formula  space group  case  functional  remark  result
CaAu2Al  Pnma  (100) surface, 11.2 Å film  r2SCAN+SOC  -  computed E_g 0.00 eV
HfZrO  Cmmm  -  MACE-MPA-0 (machine-learned potential)  -  formation energy referenced to the P42/mnm phases of Zr2O and Hf2O -5.295 meV atom⁻¹
Rb3PdF5  P4/mbm  bromine incorporated on the fluorine sublattice (Br_F) (next to 4 Rb), 1-in-20 replacement  DFT-PBEsol  -  energy of substitution 1.96 eV
Nb5BGe3  P63/mcm  antimony incorporated on the germanium sublattice (Sb_Ge), 16.7% Sb doping  r2SCAN+D3(BJ)-ATM+SOC  -  DOS near E_F (about ±0.4 eV) 0.494 states/eV per atom
(110) Zr5Ti4Ir4 surface  I4/m  7.5 Å thick film  HSE12  -  DOS near E_F (about ±0.2 eV) 0.443 states/eV per atom
W3VS5Se3  P3m1  neutral sulfur on the selenium site (S_Se) (site 3 of 3), supercell size: 36 atoms  rVV10  -  DOS near E_F (about ±0.4 eV) 0.163 states/eV per atom; electron spin polarization in an energy window around E_F -26.06 %; total magnetic moment per cell 2.644 Bohr magnetons; largest single-site spin moment (m_max) 0.800 Bohr magnetons
Ga2PAs  P1  aluminum incorporated on the gallium sublattice (Al_Ga) (site 3 of 4), +2% biaxial strain in the (010) plane (cubic {110}), 1 in 16 substituted  DFT-PBEsol  doubtful  energy of substitution -0.28 eV
Ta3W2Fe  P4/mmm  Al substituting for Fe, 1 in 4  r2SCAN+rVV10  doubtful: it includes the strain energy of another functional's geometry  energy of substitution -0.30 eV
imiterite (Ag2HgS2)  P21/c  (010) slab, 3.9 Å thick film  hybrid DFT (HSE06)  -  computed smallest valence-to-conduction band gap at the same k-point 2.488 eV
Cd2Zn4S5Se  Cm  neutral vacant cadmium site (Va_Cd) (next to 2 S and 2 Se), supercell size: 36 atoms  DFT (r2SCAN)  doubtful  computed largest gap near E_F 0.803 eV
Ta2W4PS9Se2  P1  far configuration  rev-vdW-DF2  -  DOS near E_F (about ±0.4 eV) 0.444 states/eV per atom
KSrSb  P63/mmc  cesium incorporated on the potassium sublattice (Cs_K), 1-in-16 replacement  PET-OMat-S (machine-learned potential)  -  energy of substitution 0.36 eV
(100) Ag2CuSnSe4 surface  I-42m  5.7 Å thick film  BEEF-vdW  -  DOS near E_F (about ±0.2 eV) 0.549 states/eV per atom
Sb2ScAlO6  R3m  -  DFT-PBEsol  doubtful  harmonic mean of the directional hole effective masses 1.520 m_e
CaLaZnIn  -  (110) film, about 8 Å thick, with Sr for the outermost Ca  hybrid DFT (HSE06)  -  DOS near E_F (about ±0.2 eV) 0.456 states/eV per atom
SrCa3Zn  Cm  neutral Ca vacancy (site 3 of 6), 30-atom cell  DFT-PBEsol  -  DOS near E_F (about ±0.4 eV) 1.172 states/eV per atom